{"compound": "rhombohedral Hf₂Zr₂NbN₅", "space_group": "R3m", "system": "Ti_Zr (site 2 of 2), with 16.7% titanium", "method": "DFT (PBEsol)", "density of states within about 0.4 eV of the Fermi energy [states/eV per atom]": 0.354}
{"compound": "PtPdGe", "space_group": "P-62m", "method": "DFT (PBEsol)", "density of states within about 0.4 eV of the Fermi energy [states/eV per atom]": 0.211}
{"compound": "cubic CoNi₃Si₈", "space_group": "Pm3̄m", "system": "Bi_Si, on 1 of 16 sublattice sites", "method": "DFT (PBE)", "density of states within about 0.4 eV of the Fermi energy [states/eV per atom]": 0.288}
{"compound": "monoclinic HfZr₂Ti₃N₆", "space_group": "Cm", "system": "S_N (next to 1 Hf, 3 Ti and 2 Zr), with 4.17% sulfur", "method": "r2SCAN+D3(BJ)-ATM", "density of states within about 0.4 eV of the Fermi energy [states/eV per atom]": 0.381}
{"compound": "rhombohedral InGaPSb", "space_group": "R3m", "system": "Inᵢ⁰, 28 atoms/cell", "method": "DFT-LDA", "density of states within about 0.4 eV of the Fermi energy [states/eV per atom]": 0.169}
{"compound": "trigonal Y₆Fe₃Cu", "space_group": "P3̄", "method": "DFT (PBE)", "density of states within about 0.4 eV of the Fermi energy [states/eV per atom]": 1.118, "spin polarization ratio near the Fermi energy [%]": -30.51, "highest spin magnetic moment among all atomic sites [μ_B]": 0.878}
{"compound": "Ti6InSn", "space_group": "P-6m2", "method": "PW91", "density of states within about 0.4 eV of the Fermi energy [states/eV per atom]": 1.169}
{"compound": "R8 Ge", "space_group": "R-3", "system": "neutral C interstitial, 32-atom cell", "method": "DFT (r2SCAN)", "density of states within about 0.4 eV of the Fermi energy [states/eV per atom]": 0.158}